Compound, Space group, System, Functional, Remark, Average electron effective mass [m₀]
KNaNbO6Sb, F-43m, -1.5% (110) biaxial strain, PBEsol, doubtful, 0.35
Sb3N5, Cmcm, -1.2% uniaxial strain along [001], PBEsol, -, 0.11
O6Si2Sn, C222, +1.5% (100) biaxial strain, PW91, -, 0.69
As2O7Si, P63/m, -, LDA, -, 0.57
cubic AlCs3F6, -, "ε_[111] = +2%, uniaxial", r²SCAN, -, 0.44
B6N5P, R3, "(0001)-plane biaxial strain: -3.6%, cell clamped out of plane", PBEsol, -, 0.39
K2MgPbO4, F-43m, -, PBE, -, 0.35
Zn4S2SeTe, P1, P1 order with 58% unlike pairs, r²SCAN, -, 0.15